Task: estimate the HSE06 ΔSCF on r2SCAN+rVV10 geometries result for a C atom (in C2H6Al; bonded to 3 H and Al; C-Al 1.98 Å) of the adsorbed product of the step O-H* + AlMe3 → O-AlMe2* + CH4 on (-111) face of monoclinic-phase HfO2 hydroxylated to 2.3 terminal and 2.3 bridging OH nm⁻² with 2.3 coadsorbed H2O nm⁻² (coverage 0.76 per nm²) (remark: its lab check passed, but had no case like this; the product may have lower forms).
Answer: C 1s core ionization energy (relative to the vacuum level of the surface with no adsorbate, calibrated using one experimental peak) 288.24 eV

Task: estimate the HSE06 ΔSCF on r2SCAN+rVV10 geometries result for a C atom (in a molecule with no bond to the surface; bonded to 3 H and C) of intact adsorbed EtCOOH on α-Al2O3 (0001) (hydroxylated, bridging OH: 15.3 nm⁻²) (coverage 0.73 per nm²).
Answer: C 1s core ionization energy (relative to the vacuum level of the surface with no adsorbate, calibrated using one experimental peak) 290.11 eV

Task: estimate the PBEsol ΔSCF on r2SCAN+rVV10 geometries result for a C atom (in a molecule with no bond to the surface; bonded to 3 H and Si; one of 3 alike) of intact adsorbed SiMe3(NMe2) on Ru(0001), with a full layer of H in fcc hollows (coverage 0.99 per nm²) (remark: its lab check passed, but had no case like this; the hole is probably overscreened in this small cell).
Answer: C 1s core-level binding energy relative to EF (calibrated against one experimental peak) 283.80 eV

Q: What does HSE06 ΔSCF on r2SCAN+rVV10 geometries give for a C atom (in C6H8Ir; bonded to H, 2 C and Ir; one of 4 alike) of the adsorbed product of the step O-H* + Ir(MeCp)(chd) → O-Ir(chd)* + MeCpH (chd = 1,3-cyclohexadiene) on α-cristobalite SiO2 (101) with silanol number αOH = 4.9 nm⁻² (single silanols) (coverage 0.61 per nm²) (remark: its lab check passed, but had no case like this; the product may have lower forms)?
A: The C 1s core ionization energy (relative to the vacuum level of the surface with no adsorbate, calibrated using one experimental peak) is 290.79 eV.

Q: What does PBEsol ΔSCF on r2SCAN+rVV10 geometries give for a C atom (in C2H6Al; bonded to 3 H and Al; one of 2 alike) of the adsorbed product of the step AlMe3 → AlMe2* + Me* on clean Co(0001) (coverage 1.19 per nm²) (remark: its lab check passed, but had no case like this; the product may have lower forms)?
A: The C 1s core-level binding energy relative to EF (calibrated against one experimental peak) is 283.09 eV.

Q: What does HSE06 ΔSCF on r2SCAN+rVV10 geometries give for a C atom (bonded to 3 H and C) of intact adsorbed EtSH on pristine GaN (10-10) facet (coverage 1.01 per nm²) (remark: its lab check passed, but had no case like this; at best metastable, as a reacted form is lower)?
A: The C 1s core ionization energy (relative to the vacuum level of the surface with no adsorbate, calibrated using one experimental peak) is 290.53 eV.

Q: What does PBEsol ΔSCF on r2SCAN+rVV10 geometries give for a C atom (bonded to 3 H and N; one of 4 alike) of intact adsorbed Hf(NEtMe)4 on Si(100)-(2×1), with one OH and one H on each dimer, and every OH on the same side of the row (coverage 0.42 per nm²) (remark: its lab check passed, but had no case like this; the surface is metastable, as it has a lower form; at best metastable, as a reacted form is lower)?
A: The C 1s core ionization energy (relative to the vacuum level of the surface with no adsorbate, calibrated using one experimental peak) is 289.72 eV.

Q: What does r2SCAN ΔSCF on r2SCAN+rVV10 geometries give for a C atom (in a molecule with no bond to the surface; bonded to 3 F and C; one of 2 alike) of intact adsorbed hexafluoroacetylacetone (enol) on NH2/NH-terminated a-Si3N4 (4.3 NH2 nm⁻², 4.3 NH nm⁻²) (coverage 0.86 per nm²) (remark: its lab check passed, but had no case like this; one small patch, and a learned potential made the glass; the surface is metastable, as it has a lower form; at best metastable, as a reacted form is lower; less sure, as electrons probably drifted into a level that the hole pulls down)?
A: The C 1s core ionization energy (relative to the vacuum level of the surface with no adsorbate, calibrated using one experimental peak) is 296.86 eV.

Task: estimate the RPBE ΔSCF on r2SCAN+rVV10 geometries result for a C atom (in a molecule with no bond to the surface; bonded to 2 H, C and Ga; one of 3 alike) of intact adsorbed GaEt3 on clean Rh(111) (coverage 1.01 per nm²) (remark: its lab check passed, but had no case like this; at best metastable, as a reacted form is lower; a charge-transfer final state, so the main line may lie higher).
Answer: C 1s core-level binding energy relative to EF (calibrated against one experimental peak) 283.58 eV

Q: What does HSE06 ΔSCF on r2SCAN+rVV10 geometries give for a C atom (in C3H7O; bonded to 3 H and C; one of 2 alike) of the adsorbed product of the step Ti(OiPr)4 → Ti(OiPr)3* + OiPr* on bare TiO2 anatase (101) surface (coverage 0.86 per nm²) (remark: its lab check passed, but had no case like this; the product may have lower forms)?
A: The C 1s core ionization energy (relative to the vacuum level of the surface with no adsorbate, calibrated using one experimental peak) is 290.22 eV.